| crystal | space group | theory | electron work function [eV] |
|---|---|---|---|
| tetragonal RbCu4S3(0 0 1) surface | P4/mmm, #123 | r2SCAN | 1.33 |